Computed values

Formula & Symmetry & Case & Functional & Result \\
\hline
W2C & P-31m & Mn migration by the interstitial mechanism & r²SCAN & Bader charge of Mn (at the transition state) 0.27 e; magnetic moment of Mn (at the transition state) 2.15 μB; relaxation volume (at the transition state) 12.8 Å³; shortest Mn-C distance (at the transition state) 2.14 Å; shortest Mn-W distance (at the transition state) 2.29 Å \\
hexagonal tantalum nitride (TaN) & P-6m2 & manganese substitutional on tantalum & r²SCAN & Bader charge of Mn 0.92 e; magnetic moment of Mn 3.25 μB; relaxation volume -2.2 Å³; shortest Mn-N distance 2.28 Å; shortest Mn-Ta distance 2.83 Å \\